Simulation summary

compound	system	theory	remark	result
α-quartz silicon dioxide	phosphorus–zirconium defect pair (P_Si–Zr_Si), charge 0, spin 1/2, about C1 symmetry, nucleus: O with 1 Si at 1.63 Å and 1 P at 1.64 Å, 1.64 Å from the atom with the most spin	HSE	this charge is never the stable one	Np↑ − Np↓ in the atom's PAW sphere 0.100 electrons
amorphous 2:3:1 indium-gallium-zinc oxide	O atom (bonded to 1 In, 1 Ga and 1 Zn at 1.91 to 2.14 Å), defect-free, quenched sample 7	r²SCAN	such values missed their lab check; a learned potential made the glass	electric quadrupole coupling constant C_Q of the O-17 nucleus 2.98 MHz; ηQ 0.52
(Zn, Ta) co-doped anatase TiO2 (1 Zn_Ti + 2 Ta_Ti in 16 f.u.)	lowest arrangement found, stress-free, space group P-4m2	r²SCAN+rVV10	not checked against measurements	largest O displacement magnitude u_max from ideal positions 0.22 Å
clean 2×1-reconstructed Si(001)	reaction B(CH3)3(g) → B(CH3)2* + CH3* (dissociative adsorption; the two halves go to the two atoms of one dimer) at whichever two nearby dimer atoms give the lowest path (bare Si and bare Si), 2.36 nm² cell	r²SCAN+rVV10	-	saddle-point distance R(B···Si) of the bond formed in the reaction 2.19 Å; saddle-point distance R(C···Si) of the bond formed in the reaction 2.30 Å; saddle-point distance R(B···C) of the bond broken in the reaction 1.68 Å